| Compound | Space group | Theory | Formation energy per atom [eV/atom] |
|---|---|---|---|
| AgAuB₂O₄ | C2 | rev-vdW-DF2 | -1.51 |
| Ba₂Ir₂SO₃ | Pm | MACE-MPA-0 (machine-learned potential) | -1.42 |